Compound & Space group & Case & Functional & Remark & Result \\
\hline
isolated H atom on a single WSe2 layer & - & - & rev-vdW-DF2 & not checked against measurements & E_ads (vs. isolated atom, negative = bound) -1.030 eV \\
reaction cyclo[CH(Si)CHCHCHCH]* → (Cp)* + Si* on Co/Si-terminated CoSi(100) & - & - & optB88-vdW//rev-vdW-DF2 & the same calculation in rev-vdW-DF2 missed its lab check & energy barrier for the surface reaction from the adsorbed initial state 0.29 eV \\
In-Ga-O in the amorphous phase (In:Ga at. ratio 3:1) & - & O atom (bonded to 4 In at 2.03 to 2.50 Å), defect-free, melt-quenched sample 3 & HSE06 on r²SCAN geometries & such values missed their lab check; a learned potential made the glass & oxygen-17 quadrupolar coupling C_Q 3.67 MHz \\
reaction AlH(acac)* → Al(acac)* + H* on Al/Ni-terminated NiAl(110) & - & acac: acetylacetonate & rev-vdW-DF2 & - & d_TS(Al-H), breaking bond 2.53 Å; magnitude of the imaginary vibrational wavenumber at the saddle point, slab kept rigid 263 1/cm; Bader charge on the adsorbate in the transition state (net) 0.56 e; ΔE_ZPE‡ for the forward reaction -0.06 eV \\
α-quartz SiO2 & - & defect pair of a Ge dopant on a Si site and an Al dopant on a Si site, charge 0, spin 1/2, about C1 symmetry, nucleus: O with 1 Si at 1.59 Å and 1 Al at 1.69 Å, 2.72 Å from the atom with the most spin & DD-PBE0 on HSE06 geometries & HSE06, which gave the structure, may spread the hole too far & ¹⁷O hyperfine coupling (A_xx + A_yy + A_zz)/3 -2.28 MHz; electron–nuclear dipolar coupling constant T for ¹⁷O (A∥ = A_iso + 2T) -4.93 MHz; ¹⁷O NQCC -3.73 MHz; ∫(ρ↑ − ρ↓) dV over the atom's Voronoi cell 0.025 electrons \\
amorphous InGaZnO4 of low density (5.53 g/cm³) & - & Ga atom (neighbours O at 1.79, 1.82, 1.88 and 1.90 Å; nearest metal In at 2.96 Å; 3.01 Å from the defect) at interstitial H (charge +1; as a hydroxyl; nearest metals In at 2.6 Å, Ga at 2.6 Å, In at 3.0 Å, Ga at 3.0 Å and Zn at 3.5 Å) & r2SCAN & such values missed their lab check; a learned potential made the glass; includes a lasting rearrangement of the glass & C_Q (e²qQ/h) of ⁷¹Ga 22.2 MHz; asymmetry parameter of the nuclear quadrupole interaction 0.51 \\
clean strained-Si (001) surface (2×1, −3.0% in-plane strain) & - & reaction As (second layer) + Si (top layer) → As (top layer) + Si (second layer) (direct exchange between the top two layers; the two bonded atoms swap places directly, with no adatom or vacancy to help), 2.22 nm² supercell & r²SCAN+rVV10 & not checked against measurements; a bare dimer is flat rather than buckled in some state & Δ_rE -1.04 eV \\
initially unpassivated ruthenium (0001) surface with nitrogen adsorbed to an areal density of 1.3 atoms/nm² & - & reaction NH3(g) → N(surface) + 3/2 H2(g), 0.76 nm² supercell & r²SCAN+rVV10 & this method missed its lab check & mean differential reaction energy over the range from zero to this coverage -0.43 eV \\
clean tungsten (110) surface & - & reaction MoCp2H2 → C10H11Mo* + H* (by C-H scission; MoCp2H2 = bis(cyclopentadienyl)dihydridomolybdenum) at a full inhibitor layer of acetic acid (bound by AcOH → C2H3O2* + ½ H2; 7.4 per nm²), surface cell area 1.48 nm² & rev-vdW-DF2//r²SCAN+rVV10 & not checked against measurements; from a constrained structure, not a true saddle & saddle-point energy relative to the isolated reactants 7.76 eV; activation barrier relative to the adsorbed state 8.20 eV \\
Mg-doped layered hexagonal ZnO (16.7% of cation sites, layers held flat) & - & -1% biaxial strain relative to the wurtzite phase's (0001) plane, one Zn40Mg8O48 SQS cell & PBEsol & the same calculation in HSE06 missed its lab check & theoretical band gap (counting any defect levels) 1.3 eV \\
bcc Mo Σ5 (001) twist grain boundary containing O & - & replacing molybdenum 0.3 Å from the grain-boundary plane, one solute atom for every 0.99 nm² & r2SCAN & this method missed its lab check; the solute relaxes over 1 Å off that site & segregation energy with respect to the interstitial solute in bulk Mo (negative if bound) -1.64 eV \\
Si(100)-(2×1), with one H on each dimer atom & - & reaction Si-H* + HfCl4 → Si-Cl* + HfHCl3, 1.18 nm² cell & r²SCAN+rVV10 & not checked against measurements & E(adsorbed products) − E(separated reactants) 0.51 eV; reaction energy from the separated reactants to the separated products 1.20 eV; byproduct desorption energy, E_des 0.69 eV \\
single gas-phase pair of neutral B and Zn atoms & - & lowest potential curve found, separated-atom asymptote set to zero & scalar-relativistic CCSD(T) & not checked against measurements & interatomic potential at 1.4 Å 4.887 eV; interatomic potential at 1.5 Å 3.183 eV; interatomic potential at 1.6 Å 1.872 eV; interatomic potential at 1.8 Å 0.444 eV; interatomic potential at 2 Å -0.089 eV \\
HfO2 in its bulk form & P21/c & etch reaction HfO2(s) + 4 Htfac(g) → Hf(tfac)4(g) + 2 H2O(g) (tfac = trifluoroacetylacetonate) & RPBE//r²SCAN+rVV10 & only r2SCAN+rVV10 has a lab check's verdict & total reaction energy per atom removed 0.26 eV \\
(0001) surface of LaF3 & - & ligand transfer F* + HCl → Cl* + HF, which hands Cl to a top La atom (originally bonded to 9 F), 1.33 nm² supercell & transition-state theory on r²SCAN+rVV10 & this method missed its lab check on barriers; the products lie above the transition state & lg(k/s⁻¹) at 150 °C, reactant already adsorbed 10.4; lg(k/s⁻¹) at 250 °C, reactant already adsorbed 10.8; lg(k/s⁻¹) at 350 °C, reactant already adsorbed 11.0 \\
gas-phase oxidative addition Rh(C2H4)Cp + HI → RhH(C2H4)CpI & - & - & PW6B95-D3(BJ)//ωB97X-D3(BJ) & the same calculation in ωB97M-V missed its lab check on transition metals' reaction enthalpies & enthalpy of reaction at 298 K -171.0 kJ mol⁻¹ \\
clean copper (111) surface & - & full inhibitor layer of hexanethiol (bound by HexSH → C6H13S* + ½ H2), in-plane cell area 1.48 nm², areal density of 6.1 molecules/nm² & rev-vdW-DF2//r²SCAN+rVV10 & r2SCAN+rVV10 missed its lab check on layers' densities and losses & average reaction energy per molecule -1.44 eV; energy change on re-adsorption of the most loosely bound inhibitor molecule -1.81 eV \\
NiSi & Pnma & MnP structure with b < a < c, sheared on the (001) plane in the [010] direction, remaining stresses relaxed to zero & r2SCAN & not well converged with the k-mesh, so an early peak may not be real & τ_true at shear strain γ = 1.4% 1.68 GPa; τ_true at shear strain γ = 3.5% 4.15 GPa; τ_true at shear strain γ = 7% 7.49 GPa; τ_true at shear strain γ = 8.8% 8.56 GPa; τ_true at shear strain γ = 9.9% 8.81 GPa; τ_true at shear strain γ = 10.5% 8.67 GPa \\
gaseous Ru(PhEt)(cod) & - & name: (1,5-cyclooctadiene)(ethylbenzene)ruthenium & ωB97M-V//ωB97X-D3(BJ) & - & Ru 4d AO contribution to the ionized MO (vertical ionization) 82 %; C 2p AO contribution to the ionized MO (vertical ionization) 11 %; H 1s AO contribution to the ionized MO (vertical ionization) 4 %; root-mean-square orbital radius r_rms of the electron removed by vertical ionization 1.4 Å \\
β-Si3N4(0001) functionalized with NH2 at 6.0/nm² and NH at 6.0/nm² & - & band of the free N-H stretch of weakly hydrogen-bonded NH2 bonded to Si (one mode per cell) at the reacting site after the step N-HfCl3* + NH3 → N-HfCl2(NH2)* + HCl (earlier: HfCl4 binds at N-H and loses Cl as HCl), 1.5 nm² surface cell & rev-vdW-DF2 & not checked against measurements; the product may have lower forms & IR intensity per cell with the field normal to the surface 0.7 km/mol \\
Ag on Ta's site in amorphous Cu50Ta50 & - & mean over sites & PBEsol on r²SCAN geometries & not checked against measurements; a learned potential made the glass; only 2 sites gave a value; sites were chosen for an easy hop of the host's atom & binding energy of the solute–V_Ta pair at neighbouring sites (positive = bound) 0.13 eV; activation barrier for a jump into an adjacent vacant Ta site 0.29 eV \\
single gas-phase pair of neutral H and Pt atoms & - & lowest potential curve found, separated-atom asymptote set to zero & scalar-relativistic CCSD(T) & not checked against measurements & interatomic potential at 0.3 Å 517.0 eV; interatomic potential at 0.35 Å 355.7 eV; interatomic potential at 0.4 Å 251.3 eV \\
gaseous PtF2 & - & name: platinum difluoride & ωB97X-D3(BJ) & - & Hirshfeld charge q(Pt) 0.46 e; Hirshfeld (stockholder) charge of each F atom -0.23 e; spin population (Hirshfeld) of the platinum atom 1.50; Hirshfeld spin population per F atom 0.25 \\
gas-phase dissociation MoO2(OiPr)⁻ → MoO2 + OiPr⁻ & - & - & ωB97M-V//ωB97X-D3(BJ) & not checked against measurements & 0 K dissociation energy 4.68 eV \\